| formula | symmetry | system | theory | result |
|---|---|---|---|---|
| rhombohedral indium tin iodide (In2SnI6) | R3, rhombohedral | - | r2SCAN+D3(BJ) | hole effective mass (harmonic mean over directions) 1.165 m_0 |
| monoclinic tin bromide (Sn3Br8) | P2_1/c, monoclinic | - | rVV10 | G_H 7.97 GPa; E_VRH 21.09 GPa; ν (Hill average) 0.324 |
| cubic calcium aluminum niobium oxide (Ca2AlNbO6) | Fm-3m, cubic | in the Sr2AlNbO6 lattice | BEEF-vdW | G_H 88.76 GPa; E_VRH 219.8 GPa; elastic tensor component C11 241.6 GPa; elastic tensor component C12 89.27 GPa; elastic tensor component C44 98.31 GPa |
| orthorhombic gallium orthovanadate (GaVO4) | Pnc2, orthorhombic | - | MGGAC | computed band gap E_g 2.5 eV |
| cubic strontium tin selenide (Sr3SnSe) | Pm-3m, cubic | - | B1WC | computed minimum direct energy gap 0.577 eV |
| hexagonal intermetallic Nb4Ni3 | P6/mmm, hexagonal | - | r2SCAN | elastic tensor component C33 405.9 GPa; elastic tensor component C44 86.44 GPa; ν (Hill average) 0.274; longitudinal wave speed c_L in a polycrystal 6.298 km/s; polycrystalline shear wave velocity 3.513 km/s; θ_D from the mean sound velocity 476.3 K |
| hexagonal intermetallic GdPdSn | P-62m, hexagonal | - | r2SCAN | enthalpy of formation -0.9 eV atom⁻¹ |
| monoclinic scandium tungsten nitride (ScWN3) | C2/m, monoclinic | - | r2SCAN | computed band gap E_g 0.9 eV |